Computed values

When Si on As's site next to Zn on Ga's site in zinc-blende GaAs (F-43m) (charge -1, spin 1/2, about C3v symmetry, nucleus: As with 4 Ga at 2.45 to 2.48 Å, 3.95 Å from the atom with the most spin, mean of 3 alike) is calculated with HSE06 (remark: the isotropic part lacks core polarization; in a test radical the isotropic part was over 25% off the all-electron value), the ⁷⁵As A-tensor principal value closest to zero is 20.6 MHz, the intermediate-magnitude principal value of the ⁷⁵As hyperfine tensor is 21.5 MHz and the arsenic-75 hyperfine tensor eigenvalue with the largest absolute value is 68.4 MHz.